First-principles data

According to r2SCAN+rVV10, P21/c HfO<sub>2</sub> with 6.25% of the cations replaced by Lu, charge-balanced by O vacancies at 1.56% site concentration (clamped to the polar phase's (111) plane at 0% biaxial strain, in its own lowest orientation, one quasi-random Hf30Lu2O63 cell) (remark: not checked against measurements; the monoclinic phase is strongly distorted) has a ΔE relative to the polar Pca2_1 film of 49.0 meV per formula unit.

At the HSE06 ΔSCF on r2SCAN geometries level, Cd on In's site next to Si on In's site in zinc-blende InP [F-43m] (charge 0, atom: Cd with 4 P at 2.54 to 2.61 Å, part of the defect) (remark: such values missed their lab check, which had only other elements; one k-point can split like atoms by about 0.3 eV) shows a Cd 3d core-level binding energy shift relative to substitutional Cd on the In site in charge state -1 of 0.33 eV.

According to RPBE//r2SCAN+rVV10, the etch step *Ta + *OH + HBr(g) → *Ta-Br + H2O(g) (HBr turning OH into H2O) on amorphous Ta2O5 with 4.7 OH per nm² (at a site with one Ta that starts bonded to O at 1.86, O at 1.90, O at 1.93, O at 1.97, O at 2.16 and O at 2.17 Å, 1.27 nm² cell) (remark: not checked against measurements; a better way to the gas may need less; one patch of a glass that a learned potential made; the surface is metastable, as it has a lower form) has an E<sub>des</sub> of the gaseous product of -0.17 eV.

According to r2SCAN+rVV10, a free-standing (001) slab of monoclinic (P21/c) ZrO<sub>2</sub> with 6 cation layers (2×1 cell, bare, doped with 1 La for Zr and 1 F for O per 54 Å² cell, dopants in the outermost cation layer) (remark: not checked against measurements; the k-mesh can miss a band edge) has a vacuum level on the side nearer the dopants minus the valence band edge energy of 6.64 eV, an ionization energy at the surface far from the dopants of 8.10 eV, an electron affinity of the surface near the dopants of 2.35 eV, an EA (far face) of 3.81 eV and a calculated energy band gap (counting any surface states) of 4.29 eV.